Computed values

Within rVV10, the Cu_Ta defect (site 2 of 2) in TaSe3 in P2_1/m, #11 (1 out of 8) is found to have a near-Fermi-level density of states (DOS, window half-width ≈ 0.4 eV) of 0.252 states/eV per atom.
Within HISS, Rb2NaMnF6 (100) in I4/mmm, #139 (11.7 Å thick) is found to have an electron affinity (EA) of 3.28 eV.
Within HSE06 hybrid DFT, the (110) surface of Ti5RuFe4 in P4/mmm (4.2 Å film) is found to have a calculated VBM–CBM gap of 0.00 eV.
Within DFT (PBEsol), Au6In2Sn (100) in C2/m, #12 (8.7 Å thick) (remark: doubtful) is found to have a near-Fermi-level density of states (DOS, window half-width ≈ 0.2 eV) of 0.318 states/eV per atom.
Within r²SCAN+D3(BJ), In2Ga5Sb7 in I-4m2, #119 is found to have a calculated HOMO-LUMO gap of 0.157 eV.
Within DFT (PBEsol), Sc5CoGa4 (110) in P4/mmm, #123 (4.5 Å thick) is found to have a surface energy σ of 1.36 J/m².
Within PET-MAD-S 1.6+D3(BJ) (machine-learned potential), Cd2Zn2Te3S in Cm, #8 is found to have an atomic volume of 28.7 Å³/atom.
Within MS0, a neutral H interstitial in Ba2YbBiO6 in R-3 (30-atom cell) is found to have a near-Fermi-level density of states (DOS, window half-width ≈ 0.4 eV) of 0.155 states/eV per atom.
The Vac_Cu^{0} defect (next to 6 In and 3 Sc) in ScCuIn in P31m, #157 (27-atom supercell, elemental reference states) was studied in PET-MAD-S 1.6 (machine-learned potential), where its formation energy equals 0.15 eV.
CdCoO2 in P4/mmm was studied in HSE12s, where its highest spin magnetic moment among all atomic sites equals 2.795 μ_B.
Within DFT-LDA, the Hg_In defect in V4InC2Sb in P-6m2, #187 (1 out of 4) is found to have a near-Fermi-level density of states (DOS, window half-width ≈ 0.4 eV) of 0.803 states/eV per atom.
Within r2SCAN meta-GGA, Ba6AlIn3O12 in Amm2, #38 is found to have a D_calc of 6.261 g/cm³, a mean NN distance of 2.198 Å, an a of 5.825 Å, a lattice parameter b of 5.825 Å, a lattice parameter c of 21.69 Å and an average distance between In and its 5 nearest neighbours of 2.131 Å.